Computed values

Q: What does r2SCAN+U+rVV10 give for CrTlF₃ [P3₁21, No. 152]?
A: The lowest energy among non-FM spin configurations, referenced to FM is 13 meV per magnetic atom.

Q: What does DFT (r2SCAN) give for Fe₄ZrAs₂ [P4₂/mnm, No. 136]?
A: The maximum atomic magnetic moment μ_max is 2.63 Bohr magnetons, the net magnetization is 1.16 T, the magnitude of the spin polarization at the Fermi level is 52 % and the lowest energy among non-FM spin configurations, referenced to FM is 53 meV per magnetic atom.

Q: What does hybrid DFT (HSE06) give for ScCsS₂ [C2/c, No. 15]?
A: The calculated minimum vertical gap between the valence and conduction bands is 3.79 eV and the crystal density is 2.69 g/cc.

Q: What does r2SCAN+U fit to orders give for PdMnTl₂F₆ [I4/mmm, No. 139]?
A: The width of the magnon spectrum from mapping the energies of magnetic orders onto a spin model is 6 meV, the Curie-Weiss temperature from energy mapping is -73 K and the molecular-field Néel point (fit to ordered spin states) is 38 K.

Task: estimate the DFT (r2SCAN) result for FeCo2Ir5 [Immm].
Answer: E_f 0.0 eV atom⁻¹

Q: What does r2SCAN+rVV10 give for IrGaS₃ [Cmc2₁, No. 36]?
A: The crystal density is 6.38 g/cc, the energy relative to competing phases is 13 meV/atom and the E_coh per atom is 4.63 eV atom⁻¹.

Q: What does DFT (r2SCAN) give for CoB₂O₄ [Pc, No. 7]?
A: The volume is 8 Å3/atom.

Task: estimate the HSEsol result for CuCdBS3 [P1].
Answer: magnetic moment per atom 0.0 μB per atom

Q: What does DFT (r2SCAN) give for UFe₂O₆ [P4₂/mnm, No. 136]?
A: The magnetic moment per atom is 0.0 μB per atom.

Q: What does HSE06+D3 give for BiMg₃Sb [P3m1, No. 156]?
A: The calculated minimum vertical gap between the valence and conduction bands is 1.26 eV, the crystal density is 5.31 g/cc and the energy relative to competing phases is 2 meV/atom.

Q: What does DFT-PBE give for AuCs₃Te [P4/nmm, No. 129]?
A: The E_f is -0.7 eV atom⁻¹.

Task: estimate the r2SCAN+rVV10 result for ZnOs₂Ti₆ [I4/mmm, No. 139].
Answer: volume 15 Å3/atom

Task: estimate the r2SCAN+U result for VRh₂CrO₆ [R3, No. 146].
Answer: crystal density 6.56 g/cc and energy relative to competing phases 25 meV/atom

Q: What does DFT (r2SCAN) give for ScW3B4 [Pmm2]?
A: The shear modulus G is 206.9 GPa and the Young's modulus is 497 GPa.

Task: estimate the DFT (r2SCAN) result for Ga₃ZnCo [R-3m, No. 166].
Answer: crystal density 6.68 g/cc, energy relative to competing phases 79 meV/atom, E_coh per atom 3.02 eV atom⁻¹ and Fermi-level density of states 0.50 per eV per atom

Task: estimate the DFT (r2SCAN) result for spinel CrLiGeO₄ [Imma, No. 74].
Answer: volume 10 Å3/atom